Q: What does DFT-HSE06 give for the point defect N_Ga in Ga1 N1 (charge -2, spin 1, about C1 symmetry, nucleus: Ga with 4 N at 1.91 to 1.93 Å, 1.91 Å from the atom with the most spin) (remark: the state is in doubt; the ground state is unsure)?
A: The e²qQ/h for ⁶⁹Ga is 26.9 MHz, the asymmetry parameter η is 0.43, the site spin magnetisation (Voronoi-cell integration) is 0.054 electrons, the site-projected net spin of s character (PAW sphere) is 0.019 electrons, the p-orbital spin population in the atom's PAW sphere is 0.040 electrons and the d-orbital spin population in the atom's PAW sphere is 0.014 electrons.